Computed values

Cs2AgTaS4 (Fddd, no. 70), n-type carriers
functional: HSE06 + spin-orbit coupling
thermoelectric power at 900 K and a carrier density of 1e+18 cm⁻³: -747 μV/K
thermoelectric power at 900 K and a carrier density of 1e+19 cm⁻³: -548 μV/K
thermoelectric power at 900 K and a carrier density of 1e+20 cm⁻³: -350 μV/K
thermoelectric power at 900 K and a carrier density of 1e+21 cm⁻³: -157 μV/K

C12H18Mn3N4O18 (P-1)
functional: r²SCAN+U+rVV10 and HSE06
electronic contribution to the dielectric constant: 2.76
ionic dielectric constant: 2.68
RI: 1.66
birefringence Δn: 0.284
R (below E_g): 0.062
α_e: 44.4 Å³ per formula unit

MnP-type zirconium monotelluride (Pnma, no. 62)
functional: r2SCAN
resistivity ρ_a at room temperature: 73 μΩ-cm
ρ (I ∥ b) at room temperature: 70 μΩ-cm
c-axis resistivity at room temperature: 110 μΩ-cm

Pd5TlAs (P4/mmm)
functional: PBEsol + spin-orbit coupling
T_c (μ* = 0.10): 0.00 K
T_c (μ* = 0.16): 0.00 K

Cu2MnCr3Se8 (R-3m), at 600 K
functional: r2SCAN
cutoff frequency for 50% of the phonon heat transport in 100 nm grains: 57 cm⁻¹
cutoff frequency for 90% of the phonon heat transport in 100 nm grains: 122 cm⁻¹

C4H10Hg2O6P2 (P2_1/c, no. 14)
functional: r²SCAN and r²SCAN+rVV10
electronic contribution to the dielectric constant: 3.14
ionic dielectric constant: 2.93
RI: 1.77
birefringence Δn: 0.175
R (below E_g): 0.078
α_e: 24.5 Å³ per formula unit

Na2HgPb (F-43m, no. 216), hole-type charge carriers
functional: r²SCAN + spin-orbit coupling
remark: The undoped crystal's own electrons and holes change the coefficient by 10 μV/K or more up to 10²⁰ per cm³ at 300 K, up to 10²¹ at 600 K and up to 10²¹ at 900 K, and the second set's often at heavier doping and lower temperature too. Those values, of which some even have their sign reversed, hang on the overlap, and on giving electrons and holes the same relaxation time. r2SCAN can close a real gap. HSE06 gives these bands no gap
maximum S²σ/τ at room temperature: 0.99 ×10¹⁰ W/(m K² s)
maximum S²σ/τ at 600 K: 2.3 ×10¹⁰ W/(m K² s)
maximum S²σ/τ at 900 K: 2.8 ×10¹⁰ W/(m K² s)

Gd2Hf2O5S2 (I4/mmm, no. 139), at T = 300 K
functional: r2SCAN
a-axis lattice thermal conductivity of a single 100 nm grain: 5.5 W m⁻¹ K⁻¹
lattice thermal conductivity along the b axis within a single 100 nm grain: 5.5 W m⁻¹ K⁻¹
lattice thermal conductivity κ_L of an individual 100 nm crystallite along the c axis: 1.9 W m⁻¹ K⁻¹

LiMn4O8 (P212121), at 300 K
functional: r²SCAN+U
a-axis lattice thermal conductivity of a single 100 nm grain: 6.5 W m⁻¹ K⁻¹
lattice thermal conductivity along the b axis within a single 100 nm grain: 6.7 W m⁻¹ K⁻¹
lattice thermal conductivity κ_L of an individual 100 nm crystallite along the c axis: 6.5 W m⁻¹ K⁻¹

ordered CaSe0.5S0.5 (R-3m, no. 166), at T = 600 K
functional: r2SCAN
a-axis lattice thermal conductivity of a single 100 nm grain: 3.7 W m⁻¹ K⁻¹
lattice thermal conductivity along the b axis within a single 100 nm grain: 3.7 W m⁻¹ K⁻¹
lattice thermal conductivity κ_L of an individual 100 nm crystallite along the c axis: 3.4 W m⁻¹ K⁻¹

InGa2AlO6 (C2/c, no. 15), hole-type charge carriers
functional: r²SCAN + spin-orbit coupling
maximum S²σ/τ at room temperature: 18 ×10¹⁰ W/(m K² s)
maximum S²σ/τ at 600 K: 29 ×10¹⁰ W/(m K² s)
maximum S²σ/τ at 900 K: 31 ×10¹⁰ W/(m K² s)

Ca4ZnO5 (I4, no. 79)
functional: r2SCAN
remark: signs depend on the cell's orientation
SHG coefficient d33: 3.37 pm/V
SHG coefficient d31: -0.21 pm/V